First-principles data

* AuCaTe$_3$Y [Cmcm]: r2SCAN+rVV10 ΔE$_f$ -1.31 eV atom⁻¹
* Nb$_4$RhTa$_3$ [P4/mmm]: r2SCAN ΔE$_f$ -0.13 eV atom⁻¹
* terlinguaite (ClHg$_2$O): r2SCAN ΔE$_f$ -0.55 eV atom⁻¹
* N$_2$PaSeY [I4mm]: r2SCAN ΔE$_f$ -2.04 eV atom⁻¹
* AuCs$_3$F$_7$ [P4/mbm]: r2SCAN ΔE$_f$ -2.21 eV atom⁻¹
* CaSb2F12 [C2]: r2SCAN+rVV10 ΔE$_f$ -2.87 eV atom⁻¹
* Ag$_6$GeMg [P4/mmm]: r2SCAN ΔE$_f$ 0.02 eV atom⁻¹
* K2CuCoF6 [P4/mmm]: r2SCAN+U ΔE$_f$ -2.53 eV atom⁻¹
* HfTiPt6 [P4/mmm]: r2SCAN ΔE$_f$ -1.03 eV atom⁻¹
* Nb2CoRh5 [Amm2]: r2SCAN ΔE$_f$ -0.48 eV atom⁻¹
* Ba$_3$Hf$_2$O$_9$Ti [P$\bar{3}$m1]: r2SCAN ΔE$_f$ -3.57 eV atom⁻¹
* Ca$_2$Li$_3$PaSe$_6$ [C2/m]: r2SCAN ΔE$_f$ -1.79 eV atom⁻¹